DFT results

* amorphous SiO2 with a surface Si-CH3 density of 4.1 nm⁻², etch step (*O)3Si(CH3) + HF(g) + NH3(g) → (*O)3SiF + CH4(g) + NH3(g) (HF replacing CH3, with NH3 as the proton's relay), surface Si with pre-reaction bonds to O of 1.61, 1.64 and 1.66 Å and to C of 1.84 Å, of which the 1.84 Å one breaks, lateral cell area 1.45 nm²: HSE06-D3(BJ)//r2SCAN+rVV10 (remark: r2SCAN+rVV10 missed its lab check on barriers; a higher saddle may lie on the way; may include the release of crowding strain; one patch of a glass that a learned potential made; one site of one small amorphous model; the saddle covers only a later part of the step) intrinsic activation barrier (referenced to the adsorbed reactants) 1.90 eV, barrier height relative to the separated reactants 0.75 eV
* amorphous form of InGaZnO4, Ga atom (bonded to 4 O; 3.58 Å from the defect) at an O vacancy holding one H (charge +1; as H on metal; the missing O was bonded to 3 In and 1 Ga; nearest metals In at 2.2 Å, Ga at 2.3 Å, In at 2.3 Å, In at 2.7 Å and Ga at 3.6 Å): r²SCAN (remark: not checked against measurements; a learned potential made the glass; without the cell's charged background, about 0.2 eV higher per unit of positive charge; with the core hole its sign may differ) initial-state ΔBE(Ga 1s) vs. the Ga mean in the defect-free film 0.14 eV, ΔE_B(Ga 1s, initial state) with respect to the same site in the defect-free cell 0.07 eV
* gas-phase dissociation NbEtF4 → NbEtF3 + F: r2SCAN-D4//ωB97X-D3(BJ) (remark: not checked against measurements) bond dissociation energy at 0 K 5.57 eV
* Al2O3(0001) (α phase, clean surface), ordered monolayer of the phosphonic acid C12H24F3O3P (R-PO(OH)2 → RPO3H* + H*, R = 12,12,12-trifluorododecyl, H* on a surface anion), packing density 3.41 molecules/nm², 2 per supercell: r2SCAN+rVV10 on rev-vdW-DF2 geometries (remark: not checked against measurements; protons moved, so the layer isn't quite the equation's product; includes a rearrangement of the surface) reaction energy per molecule relative to the uncoated surface and gas-phase molecules (negative = favorable) -4.79 eV
* octafluorocyclobutane adsorbed on bare monoclinic HfO2(-111), not dissociated, surface concentration 0.76E14 cm-2: rev-vdW-DF2//r2SCAN+rVV10 (remark: not checked against measurements) E_ads (negative for stable adsorption) -0.41 eV
* Si(111), with one H on each top Si atom, etch step (*Si)SiH2Cl + HF(g) → *SiH + SiH2ClF(g) (HF breaking the last Si-Si back bond), 1.15 nm² cell: transition-state theory on RPBE//r2SCAN+rVV10 (remark: r2SCAN+rVV10 missed its lab check on barriers) base-10 logarithm of the forward rate per unoccupied site in s⁻¹, from the gas at 1 Torr, 25 °C -22.6, base-10 logarithm of the forward rate per unoccupied site in s⁻¹, from the gas at 1 Torr, 250 °C -11.8, base-10 logarithm of the forward rate per unoccupied site in s⁻¹, from the gas at 1 Torr, 600 °C -5.9
* the reaction Al(CH3)Cl* → Al(CH3)* + Cl* on Ru(0001): optB88-vdW//rev-vdW-DF2 (remark: the same calculation in rev-vdW-DF2 missed its lab check) activation barrier relative to the adsorbed reactant 0.03 eV